First-principles data

(001)-oriented polar orthorhombic HfO2 (space group Pca2_1) between short-circuited (0001)-oriented ruthenium electrodes, 8 cation planes thick, hcp Ru strained to fit the film, abrupt single-domain model, polarization counted from cubic fluorite; r2SCAN+rVV10 (remark: this method missed its lab check; the electrode is strained by up to 6.4%; includes any change in the interface's bonding); electron barrier with polarization pointing away from the electrode minus that with it pointing toward the electrode -0.22 eV; Δφ_Bn on switching P from pointing toward the electrode to pointing away from it, scaled to the thick-film limit -0.21 eV; screening length λ_eff -0.017 Å
wurtzite-phase Al0.67Sc0.33N(0001) layer between two aluminum (111) contacts held at the same potential, 8 cation planes thick, ordered alloy with zigzag chains of the rarer cation, fcc Al strained to fit the film, abrupt single-domain model, with 1/3 O added for each outermost cation at its top interface, at the top electrode; TASK on r2SCAN+rVV10 geometries (remark: the same calculation in r2SCAN+rVV10 missed its lab check; an electrode reconstructed; includes any change in the interface's bonding); electron barrier with polarization pointing away from the electrode minus that with it pointing toward the electrode 1.36 eV